elemental silicon, Tc interstitial defect (Tc_{i}), charge -1, spin 1, about Td symmetry, nucleus: Si with 4 Si at 2.31 to 2.36 Å, 4.77 Å from the atom with the most spin, mean of 4 alike by HSE06 (remark: sensitive to the k-mesh; the isotropic part lacks core polarization) => eigenvalue of A(²⁹Si) closest to zero 6.59 MHz, intermediate-magnitude principal value of the ²⁹Si hyperfine tensor 6.59 MHz, ²⁹Si HF tensor principal value Aii (largest in magnitude) 7.12 MHz